First-principles data

[PBE] LaScF6 in P-3m1, no. 164, lattice fixed to that of LuScF6: average nearest-neighbor distance = 2.148 angstrom, average La-site bond length (8 nearest neighbors) = 2.313 angstrom
[r2SCAN] Sn3Ge2Si in Cm, no. 8, -3.6% axial strain along [100] at fixed cross-section: average nearest-neighbor distance = 2.504 angstrom, shortest bond length from Si to its first coordination sphere = 2.361 angstrom, maximum distance from Si to its first-shell neighbors = 2.593 angstrom
[PBEsol] AlTaO4 in P-4m2, no. 115, lattice fixed to that of ScTaO4: average nearest-neighbor distance = 1.943 angstrom, average Al-site bond length (4 nearest neighbors) = 1.949 angstrom
[r2SCAN] AgSrLaTeO6 in F-43m, no. 216, lattice fixed to that of AgBaLaTeO6: average nearest-neighbor distance = 2.162 angstrom, average Sr-site bond length (12 nearest neighbors) = 2.961 angstrom
[r2SCAN] Pd2TeSeS2 in Pc, no. 7, +3.6% axial strain along [001] at fixed cross-section: average nearest-neighbor distance = 2.338 angstrom, shortest bond length from S to its first coordination sphere = 2.266 angstrom, maximum distance from S to its first-shell neighbors = 2.430 angstrom
[r2SCAN] InAlN2 in Cm, no. 8, +2.4% (100) biaxial strain, out-of-plane dimension fixed: average nearest-neighbor distance = 1.987 angstrom, shortest bond length from In to its first coordination sphere = 2.132 angstrom, maximum distance from In to its first-shell neighbors = 2.235 angstrom
[PBE] HfTa2Nb4N7 in Cm, no. 8, +1% (001) biaxial strain, out-of-plane dimension fixed: average nearest-neighbor distance = 2.197 angstrom, shortest bond length from Ta to its first coordination sphere = 2.118 angstrom, maximum distance from Ta to its first-shell neighbors = 2.256 angstrom
[PBE+D3(BJ)] VPtTe4 in P2/m, no. 10, -2.4% axial strain along [100] at fixed cross-section: average nearest-neighbor distance = 2.682 angstrom, shortest bond length from Te to its first coordination sphere = 2.668 angstrom, maximum distance from Te to its first-shell neighbors = 2.732 angstrom
[PBEsol] Fe3In2 in R-3m, no. 166, +1% (0001) biaxial strain, out-of-plane dimension fixed: average nearest-neighbor distance = 2.538 angstrom, shortest bond length from Fe to its first coordination sphere = 2.434 angstrom, maximum distance from Fe to its first-shell neighbors = 2.798 angstrom
[r2SCAN] YSc5In2N8 in R3m, no. 160, +4.5% axial strain along [11-20] at fixed cross-section: average nearest-neighbor distance = 2.282 angstrom, shortest bond length from Y to its first coordination sphere = 2.370 angstrom, maximum distance from Y to its first-shell neighbors = 2.409 angstrom
[PBEsol] ZrNBr, two-dimensional (2D) nanosheet, biaxial in-plane strain ε = +2%: average nearest-neighbor distance = 2.370 angstrom, thickness between the outermost atoms = 6.398 angstrom, shortest bond length from Zr to its first coordination sphere = 2.116 angstrom, maximum distance from Zr to its first-shell neighbors = 2.168 angstrom
[PBEsol] Hf2TiVO8 in Cm, no. 8, +3.6% (001) biaxial strain, out-of-plane dimension fixed: average nearest-neighbor distance = 1.901 angstrom, shortest bond length from V to its first coordination sphere = 1.669 angstrom, maximum distance from V to its first-shell neighbors = 1.669 angstrom
[PBEsol] Fe7Pt8Ni in Cmmm, no. 65, -3% (001) biaxial strain, out-of-plane dimension fixed: average nearest-neighbor distance = 2.588 angstrom, shortest bond length from Pt to its first coordination sphere = 2.585 angstrom, maximum distance from Pt to its first-shell neighbors = 2.683 angstrom
[PBEsol] Ir2PtNiSi4 in Pm, no. 6, -3% (001) biaxial strain, out-of-plane dimension fixed: average nearest-neighbor distance = 2.341 angstrom, shortest bond length from Si to its first coordination sphere = 2.311 angstrom, maximum distance from Si to its first-shell neighbors = 2.675 angstrom
[PBE] MgZnSe2 in P4/mmm, no. 123, sheared by +4.5% between the [110] and [001] axes: average nearest-neighbor distance = 2.721 angstrom, shortest bond length from Zn to its first coordination sphere = 2.721 angstrom, maximum distance from Zn to its first-shell neighbors = 2.724 angstrom
[PBEsol] HgZnTe2 in R3m, no. 160, +2% (11-20) biaxial strain, out-of-plane dimension fixed: average nearest-neighbor distance = 2.731 angstrom, shortest bond length from Hg to its first coordination sphere = 2.814 angstrom, maximum distance from Hg to its first-shell neighbors = 2.845 angstrom